HfTiBiP (P-3m1) by r2SCAN → plasma frequency ωp 2.26 eV, rms band velocity at the Fermi level 3.70 ×10⁵ m/s, bulk resistivity × electron mean free path 39.2 ×10⁻¹⁶ Ω m², ωp,min 2.08 eV, maximum Drude plasma frequency 2.35 eV, resistivity scaling figure of merit ρλ for the best axis 36.1 ×10⁻¹⁶ Ω m²
Sc4PdGa3 (Pmm2) by r2SCAN → plasma frequency ωp 2.96 eV, rms band velocity at the Fermi level 3.34 ×10⁵ m/s, bulk resistivity × electron mean free path 20.7 ×10⁻¹⁶ Ω m², ωp,min 1.70 eV, maximum Drude plasma frequency 4.26 eV, resistivity scaling figure of merit ρλ for the best axis 10.9 ×10⁻¹⁶ Ω m²